the (100) tetragonal Ni₃CoFe surface in I4mm (slab thickness = 6.1 Å) was studied in PBEsol, where its theoretical band gap equals 0.0 eV.
VRh2 in Fmmm was studied in SOGGA11, where its theoretical band gap equals 0.0 eV.
The (010) surface of Ag2Al in P21/m (6.0 Å film) was studied in r2SCAN, where its theoretical band gap equals 0.0 eV.
the (110) cubic GaCoRuGe surface in F4̄3m (slab thickness = 6.2 Å) was studied in HSEsol, where its theoretical band gap equals 0.0 eV.